Calculated properties

compound & symmetry & functional & result \\
\hline
TlCdBr$_3$ & Pm-3m, #221 & HSEsol & formation energy from the elements -0.88 eV per atom \\
TlIrTe2 & P-3m1 & r2SCAN+rVV10 & average volume per atom 27.2 Å3/atom \\
BaSrZr$_2$O$_6$ & I-42m, #121 & HSE06 hybrid DFT & computed smallest valence-to-conduction band separation at the same k-point 5.08 eV; density 5.86 g/cm³; energy relative to competing phases 13 meV atom⁻¹ \\
Bi2OCl2F2 & C2/m & r2SCAN+rVV10 & density 7.19 g/cm³; energy relative to competing phases 38 meV atom⁻¹; cohesive energy of the solid 3.62 eV per atom \\
Rb2SmTiSe4 & R-3m & r2SCAN+rVV10 & formation energy from the elements -1.68 eV per atom \\
ScAlSi & I4$_1$md, #109 & r2SCAN meta-GGA & formation energy from the elements -0.45 eV per atom \\
CeFeCoP2 & I-4m2 & r2SCAN meta-GGA & net magnetic moment μ 0.22 μ_B/atom \\
NiMnO$_2$(OH)$_2$ & Pm, #6 & r2SCAN+U+rVV10 & maximum local moment m$_{max}$ 2.54 μB; magnetic polarization J 0.00 T; FM stabilisation energy against the most favourable competing order -37 meV per magnetic atom \\